First-principles data

- orthorhombic LaLuO₃, uniaxially strained by +3% along [010]: DFT-PBE calculated band gap 4.51 eV; vs experiment: unstrained LaLuO3 (perovskite, Pnma): optical gap 5.6 eV
- InGa₃Se₄ in P3m1, uniaxially strained by -2.4% along [112̄0]: revPBE+D3(BJ) calculated band gap 0.74 eV
- InGe₂SbS₅, two-dimensional (2D) nanosheet, under an in-plane biaxial strain of +1.2%: DFT-PBE calculated band gap 0.84 eV
- Ta₂O₅ in Pmm2, (100) biaxial strain, ε = +3%: HSE06@PBE calculated band gap 3.67 eV; vs experiment: Ta2O5 (phase not stated): band gap 4.0 eV (n-type)
- Sr₂ZrSnO₆ in I4/m, uniaxially strained by +0.8% along [001]: HSE06@PBE calculated band gap 6.00 eV
- A-type Y₂O₃ in P3̄m1, [112̄0], [0001] shear strain component = +3%: HSE06@PBE calculated band gap 5.95 eV; vs experiment: unstrained Y2O3 (Ia-3): band gap 5.6 eV (approximate)
- Cs₂TiPCl in P6̄m2: DFT (r2SCAN) calculated band gap 0.00 eV
- BaMn₂SbBi in P3m1: optB88-vdW calculated band gap 0.00 eV
- Ru₄GeSn₃ in R3: DFT (LDA) calculated band gap 0.00 eV
- BeCdSi₂P₄ in I4̄: DFT-PBEsol calculated band gap 1.23 eV
- In₆N₂As₃Sb in P3m1, -3% [112̄0] uniaxial strain, lateral dimensions fixed: AM05 calculated band gap 0.00 eV
- Sn3PbS4 in Pm-3m: DFT-PBEsol calculated band gap 0.00 eV
- SiO2 in Pna21, -2.25% uniaxial strain along [001]: DFT-PBE calculated band gap 5.66 eV; vs experiment: unstrained SiO2 (phase not stated): band gap 9.0 eV (indirect)
- ScIn₂N₃ in Cmc2₁, uniaxially strained by -0.5% along [001]: hybrid DFT (HSE06) (remark: doubtful: the step to a band edge, which was taken from another method's bands, may not hold here) calculated band gap 2.58 eV
- ZnSnO₂ in Pmm2: PBE+D3(BJ) calculated band gap 1.28 eV
- PbBi in P4/mmm: PW91 calculated band gap 0.00 eV
- cerussite (PbCO₃): HSE06@PBE calculated band gap 4.85 eV; vs experiment: band gap 4.4 eV
- Pb₂BiNbO₆ in P4/mmm: DFT (LDA) calculated band gap 0.00 eV
- NaTa₃O₈ in Pmmn: HSEsol calculated band gap 4.59 eV
- hcp Os, 2.5 GPa: DFT (r2SCAN) calculated band gap 0.00 eV; vs experiment: Os (P63/mmc) at ambient pressure: band gap 0 eV (a metal, no gap)
- LaYO₃ in P3m1, +4.5% biaxial strain parallel to (101̄0), zero out-of-plane strain: HSE06@PBE calculated band gap 5.74 eV
- Ga₂Al₂GeO₈ in C2/m, uniaxially strained by -0.5% along [010]: HSE06@PBE calculated band gap 4.89 eV
- rhombohedral KNbO₃ in R3m, (0001) biaxial strain, ε = +1%: GW (G₀W₀@PBEsol) calculated band gap 4.24 eV
- PbCdSe2 in Cm: HSE06@PBE calculated band gap 0.38 eV